According to r2SCAN, orthorhombic Ca2 Cu2 Pd1 (No. 71) has a colour parameter L* of 75, an a* value of 8, a CIE b* of 0.00 and a chroma in the CIE L*a*b* colour space of 8.